Simulation summary

Task: estimate the PBEsol result for Y2Mo2C3 [C2/m, No. 12].
Answer: electronic density of states near the Fermi level (within about 0.2 eV) 0.300 states/eV per atom

Q: What does r2SCAN+rVV10 give for Ti5Ir4Al [P4/mmm, No. 123]?
A: The electronic density of states near the Fermi level (within about 0.2 eV) is 1.028 states/eV per atom.

Task: estimate the PBEsol result for Hf6NiBi2 [P-62m].
Answer: electronic density of states near the Fermi level (within about 0.2 eV) 0.600 states/eV per atom

Task: estimate the LDA result for Pd3AgCu2Au2 [R3m, No. 160].
Answer: electronic density of states near the Fermi level (within about 0.2 eV) 0.381 states/eV per atom

Q: What does AM05 give for CaO2 (calcium peroxide) [I41/amd, No. 141] (remark: doubtful)?
A: The electronic density of states near the Fermi level (within about 0.2 eV) is 0.391 states/eV per atom.

Task: estimate the PBEsol result for BaZrPd2Sb2 [P-3m1] (-3% biaxial strain in the (0001) plane).
Answer: electronic density of states near the Fermi level (within about 0.2 eV) 0.516 states/eV per atom, strain-induced change in total energy 26.82 meV/atom and direction-averaged in-plane stress σip (positive for tension) -6.036 GPa

Task: estimate the HSE06 result for TaSi3C4 [Amm2].
Answer: electronic density of states near the Fermi level (within about 0.2 eV) 0.176 states/eV per atom

Task: estimate the HSE06 result for TaMnIrNi [Pmmm, No. 47] (in the unit cell of VMnIrNi).
Answer: electronic density of states near the Fermi level (within about 0.2 eV) 0.340 states/eV per atom, spin polarisation of the electronic states near the Fermi level -65.58 % and maximum atom-resolved spin moment 3.156 Bohr magnetons

Task: estimate the r²SCAN result for Co2NiCu3Sn2 [Pm, No. 6] (under uniaxial strain of -0.5% in the [001] direction).
Answer: electronic density of states near the Fermi level (within about 0.2 eV) 0.542 states/eV per atom, spin polarisation of the electronic states near the Fermi level -29.15 % and maximum atom-resolved spin moment 1.595 Bohr magnetons

Q: What does HSE06 give for BaPt4Ag [F-43m, No. 216]?
A: The electronic density of states near the Fermi level (within about 0.2 eV) is 0.394 states/eV per atom.

Q: What does PBEsol give for CaAg2GeO4 [I222, No. 23] (in the unit cell of SrAg2GeO4)?
A: The electronic density of states near the Fermi level (within about 0.2 eV) is 0.052 states/eV per atom.

Task: estimate the PBEsol result for Ni2Nb2Si3Ge [P4mm, No. 99] (in the unit cell of Ni2Mo2Si3Ge).
Answer: electronic density of states near the Fermi level (within about 0.2 eV) 0.687 states/eV per atom

Task: estimate the PBEsol result for FeCoCd [P3m1, No. 156] (in the unit cell of FeCoIn).
Answer: electronic density of states near the Fermi level (within about 0.2 eV) 1.104 states/eV per atom, spin polarisation of the electronic states near the Fermi level -65.12 % and maximum atom-resolved spin moment 2.652 Bohr magnetons

Q: What does HSE06 give for Ti2Ni4ZnAl [P-3m1, No. 164] (under uniaxial strain of -1.2% in the [1-100] direction)?
A: The electronic density of states near the Fermi level (within about 0.2 eV) is 0.622 states/eV per atom, the strain-induced change in total energy is 0.796 meV/atom and the tension-positive uniaxial stress is -1.728 GPa.

Task: estimate the r²SCAN result for Co3Ga [Immm, No. 71].
Answer: electronic density of states near the Fermi level (within about 0.2 eV) 0.657 states/eV per atom, mean Fermi velocity ⟨vF⟩ 3.838 10⁵ m/s, spin polarisation of the electronic states near the Fermi level -54.09 % and maximum atom-resolved spin moment 1.872 Bohr magnetons

Task: estimate the HSE06 result for Au3Sb [Pm-3m].
Answer: electronic density of states near the Fermi level (within about 0.2 eV) 0.281 states/eV per atom and mean Fermi velocity ⟨vF⟩ 11.00 10⁵ m/s